Simulation summary

TASK run on oxygen vacancy near the a-Al2O3/a-InGaZnO4 interface, 2.4 Å into the amorphous InGaZnO4 from interface 1 (remark: one site in one model; a metastable level in HSE06; the glass itself may hold the carrier; the same calculation in HSE06 missed its lab check) finished: ε(+1/0) − E_VBM, a-InGaZnO4 = 1.50 eV
ωB97M-V/C-PCM//B3LYP-D4 run on aqueous-phase Si–O bond scission in the SiO2 model cluster SiF3-OSiH3 by H2O with the assistance of H2PO4⁻, 3 further explicit waters, etchant at 1 mol/L, associative path (remark: this method missed its lab check; the change with temperature is unreliable) finished: lg(k/s⁻¹) per bond from Eyring theory at 80 °C and c(etchant) = 1 mol/L = 5.0, lg(k/s⁻¹) per bond from Eyring theory at 160 °C and c(etchant) = 1 mol/L = 5.9
PBEsol ΔSCF on r2SCAN+rVV10 geometries run on bare (0001)-oriented β-Si3N4 surface, O atom (in C5H7O2; bonded to C, and to Si of the surface; accepting an H bond from N; one of 2 alike) of reacted acetylacetone (enol) (split into C5H7O2 (on N and Si) and H (on N)), coverage 0.67 per nm² (remark: not checked against measurements; the surface is metastable, as it has a lower form; other products may be lower) finished: O 1s XPS chemical shift from O bound to C in gas-phase acetylacetone (Hacac) = -0.01 eV
ωB97M-V//ωB97X-D3(BJ) run on gaseous CF⁻, triplet, anion of: carbon monofluoride (remark: the singlet is spin-contaminated, so the true gap is probably about twice this) finished: S–T gap E_singlet − E_triplet (without ZPVE) = 0.45 eV
r2SCAN-D4/SMD//B3LYP-D4 run on Si(NH2)3-N(SiH3)2 + H2SO4 reaction in water (Si–N bond breaking, silicon nitride cluster model), 3 further explicit waters, etchant at 1 mol/L, its parts already together, associative path (remark: this method missed its lab check; the change with temperature is unreliable; probably overstates the barrier, as another protonated group would leave first; ωB97M-V's Si-N barriers are far below those from measured etch rates) finished: lg(k/s⁻¹) per bond from Eyring theory at 80 °C and c(preassociated etchant) = 1 mol/L = 2.0, lg(k/s⁻¹) per bond from Eyring theory at 160 °C and c(preassociated etchant) = 1 mol/L = 3.8
DFT (r2SCAN) run on one N atom replacing one O atom in amorphous In-Zn oxide (In:Zn atomic ratio 5:1), at an O site originally bonded to Zn at 1.90 Å, In at 2.09 Å, In at 2.22 Å (remark: a learned potential made the glass; not checked against measurements, and a related check on crystals missed; one site in one model; in a larger cell the conduction band may take its electrons) finished: (+/-) defect level above the top of the valence band = 1.48 eV
DFT (r2SCAN) run on InGaZnO4 (amorphous, quench rate = 270 K/ps), O atom (bonded to 2 In and 1 Ga; 3.30 Å from the defect) at an O vacancy (charge 0; the missing O was bonded to 1 In, 2 Ga and 1 Zn; nearest metals Ga at 1.5 Å, Zn at 1.7 Å, Ga at 2.4 Å, In at 2.5 Å and In at 3.5 Å) (remark: such values missed their lab check; a learned potential made the glass) finished: C_Q (e²qQ/h) of ¹⁷O = 5.21 MHz, quadrupolar asymmetry parameter ηQ = 0.30
ωB97X-D3(BJ) run on transition state of the gas-phase oxidative addition Rh(MeCp) + Si2H6 → Rh(MeCp)(SiH3)2, triplet path, step 2 of 2 finished: magnitude of the imaginary wavenumber = 151 cm^-1, Rh–H distance for the extra bond between the two reactants = 1.73 angstrom, Mayer bond order of the additional Rh–H bond between the two reactants = 0.37, Hirshfeld partial charge summed over the first reactant's atoms = 0.12 e, integrated spin density on the atoms of reactant 1 = 1.76
RPBE//rev-vdW-DF2 run on C2H4* → CH2CH* + H* on Ru(0001) (remark: not checked against measurements) finished: reaction energy for separately adsorbed reactants and products = -0.28 eV
transition-state theory on rev-vdW-DF2//r2SCAN+rVV10 run on a-Ta2O5 slab with 4.7 surface OH per nm², bis(ethylcyclopentadienyl)ruthenium adsorbed on a full inhibitor layer of aniline (bound by aniline + OH* → C6H6N* + H2O; 3.9 per nm²), 1.27 nm² cell (remark: not checked against measurements; one patch of a glass that a learned potential made; the slab has a lower form; with estimated vibrations) finished: log10(k_des/s⁻¹) for molecular desorption at 150 °C = 11.9
r2SCAN+rVV10//rev-vdW-DF2 run on CH3Br(ads) → CH3(ads) + Br(ads) on Si-terminated C54-phase TiSi2(111) (remark: not checked against measurements) finished: reaction energy for separately adsorbed reactants and products = -1.37 eV
RPBE on r2SCAN+rVV10 geometries run on a shorted capacitor of tetragonal (P4mm) PbZr0.5Ti0.5O3 (001) between Cu(001) electrodes, 17 cation planes thick, ending in PbO, ordered alloy, fcc Cu strained to fit the film, single domain (remark: not checked against measurements; an interface reacted) finished: normal component of the electric field within the film (negative if directed against the polarisation) = -0.4 MV/cm